| Crystal | Space group | System | Method | Remark | Result | lab value |
|---|---|---|---|---|---|---|
| Ge2ON2 | Cmc21 | point defect O_i | r2SCAN with HSE06 band edges | further charges may be stable | transition level above valence band (0/-2) 2.69 eV; transition level below conduction band (0/-2) 1.74 eV | - |
| zinc-blende cadmium telluride | - | (Cl_Te–V_Cd) defect complex | HSE | - | transition level above valence band (+1/-1) 0.32 eV; transition level below conduction band (+1/-1) 1.19 eV | - |
| Sr2AlNbO6 | Fm-3m | Al vacancy | r2SCAN with HSE06 band edges | further charges may be stable | transition level above valence band (+1/-3) 1.11 eV; transition level below conduction band (+1/-3) 3.40 eV | - |
| NaS2 | I-42d | Na vacancy, site 8d at 0.27 0.25 0.12 | HSE | further charges may be stable | transition level above valence band (0/-1) 0.66 eV; transition level below conduction band (0/-1) 2.44 eV | - |
| paracelsian-type SrGa2Si2O8 | - | point defect Li_Sr | HSE | further charges may be stable | transition level above valence band (0/-1) 0.82 eV; transition level below conduction band (0/-1) 5.15 eV | - |
| ThNI (thorium nitride iodide) | P4/nmm | point defect Mn_Th | DD-RSH-CAM | - | transition level above valence band (+2/+1) 0.14 eV; transition level below conduction band (+2/+1) 4.15 eV; transition level above valence band (+1/0) 0.37 eV; transition level below conduction band (+1/0) 3.93 eV; transition level above valence band (0/-1) 0.48 eV; transition level below conduction band (0/-1) 3.81 eV | - |
| HfS2 (hafnium disulphide) | Fd-3m | point defect Fe_Hf | r2SCAN with HSE06 band edges | further charges may be stable | transition level above valence band (-1/-2) 1.25 eV; transition level below conduction band (-1/-2) 0.18 eV | - |
| wurtzite AlN | P63mc | C on N's site | HSE | - | transition level above valence band (+3/+1) 0.17 eV; transition level below conduction band (+3/+1) 5.43 eV; transition level above valence band (+1/0) 0.69 eV; transition level below conduction band (+1/0) 4.91 eV; transition level above valence band (0/-1) 1.69 eV; transition level below conduction band (0/-1) 3.91 eV | - |
| YAB (yttrium aluminum borate) | R32 | point defect Zr_Y | r2SCAN with HSE06 band edges | - | transition level above valence band (+1/0) 4.74 eV; transition level below conduction band (+1/0) 2.63 eV; transition level above valence band (0/-1) 6.46 eV; transition level below conduction band (0/-1) 0.91 eV; transition level above valence band (-1/-2) 6.52 eV; transition level below conduction band (-1/-2) 0.85 eV | - |
| La3AgO6 | P2/m | point defect Mg_La, Wyckoff position 2n (0.39, 0.5, 0.23) | r2SCAN with HSE06 band edges | - | transition level above valence band (+2/+1) 0.92 eV; transition level below conduction band (+2/+1) 1.55 eV; transition level above valence band (+1/-1) 1.08 eV; transition level below conduction band (+1/-1) 1.39 eV | - |
| Cs2Te3 | Cmc21 | point defect Br_Te, Wyckoff site 8b, x = 0.25, y = 0.33, z = 0.85 | r2SCAN+rVV10 with HSE06 band edges | - | transition level above valence band (+1/0) 0.66 eV; transition level below conduction band (+1/0) 0.51 eV; transition level above valence band (0/-1) 0.98 eV; transition level below conduction band (0/-1) 0.18 eV | - |
| MgZn2(AsO4)2 | P21/c | point defect Mo_As | r2SCAN with HSE06 band edges | - | transition level above valence band (+1/0) 3.97 eV; transition level below conduction band (+1/0) 0.92 eV; transition level above valence band (0/-1) 4.26 eV; transition level below conduction band (0/-1) 0.63 eV | - |
| GeSeS | P21/c | point defect Cr_Ge | HSE | - | transition level above valence band (0/-1) 1.21 eV; transition level below conduction band (0/-1) 1.41 eV | - |
| Na2Ba2UO2S4 | P-1 | point defect H_i | r2SCAN with HSE06 band edges | - | transition level above valence band (+1/0) 1.35 eV; transition level below conduction band (+1/0) 1.20 eV | - |
| Sr2GeO4 (strontium orthogermanate) | P21/c | vanadium replacing germanium | r2SCAN with HSE06 band edges | - | transition level above valence band (+1/0) 3.95 eV; transition level below conduction band (+1/0) 1.57 eV; transition level above valence band (0/-1) 4.83 eV; transition level below conduction band (0/-1) 0.69 eV | - |
| SiSe2 (silicon diselenide) | I4/mcm | point defect As_Si | r2SCAN+rVV10 with HSE06 band edges | - | transition level above valence band (+1/0) 0.52 eV; transition level below conduction band (+1/0) 1.98 eV; transition level above valence band (0/-1) 1.38 eV; transition level below conduction band (0/-1) 1.12 eV | - |
| MgGa4O7 | C2/c | point defect N_O, 8f lattice site located at 0.2, 0.44, 0.06 | r2SCAN with HSE06 band edges | further charges may be stable | transition level above valence band (0/-1) 2.23 eV; transition level below conduction band (0/-1) 2.28 eV | - |
| diamond cubic Si | Fd-3m | Ag on Si's site | r2SCAN with HSE06 band edges | - | transition level above valence band (+1/0) 0.47 eV; transition level below conduction band (+1/0) 0.68 eV; transition level above valence band (0/-1) 0.82 eV; transition level below conduction band (0/-1) 0.33 eV | Si (Fd-3m): defect level above the valence band 0.31 eV (for Ag, donor), defect level below the conduction band 0.79 eV (for Ag, donor), defect level above the valence band 0.34 eV (for Ag, 300 K, acceptor), defect level below the conduction band 0.54 eV (for Ag, acceptor, substitutional) |
| CaZn2As2 | P-3m1 | point defect Li_Ca | HSE | - | transition level above valence band (0/-1) 0.01 eV; transition level below conduction band (0/-1) 1.27 eV | - |
| Ga2Al2As2O9 | Pbam | point defect V_O, on the 2c site with fractional coordinates (0, 0.5, 0) | HSE | - | transition level above valence band (+2/0) 2.27 eV; transition level below conduction band (+2/0) 2.73 eV; transition level above valence band (0/-1) 4.52 eV; transition level below conduction band (0/-1) 0.48 eV; transition level above valence band (-1/-2) 4.57 eV; transition level below conduction band (-1/-2) 0.42 eV | - |
| La3SbS6 | Cmc21 | point defect V_S, Wyckoff site 8b, x = 0.16, y = 0.24, z = 0.78 | DD-RSH-CAM | further charges may be stable | transition level above valence band (+2/0) 1.12 eV; transition level below conduction band (+2/0) 1.07 eV | - |
| CaBi2O4 | C2/m | point defect Bi_Ca | HSE | - | transition level above valence band (+3/+1) 1.11 eV; transition level below conduction band (+3/+1) 1.81 eV | - |
| BiIn3S4 | Cc | point defect In_Bi | HSE | - | transition level above valence band (+2/+1) 1.16 eV; transition level below conduction band (+2/+1) 0.04 eV; transition level above valence band (+1/0) 1.19 eV; transition level below conduction band (+1/0) 0.01 eV | - |
| Ti2SnO6 | P-31m | point defect Sn_i | r2SCAN with HSE06 band edges | further charges may be stable | transition level above valence band (+4/+3) 3.35 eV; transition level below conduction band (+4/+3) 0.12 eV; transition level above valence band (+3/+2) 3.40 eV; transition level below conduction band (+3/+2) 0.07 eV; transition level above valence band (+2/+1) 3.44 eV; transition level below conduction band (+2/+1) 0.03 eV | - |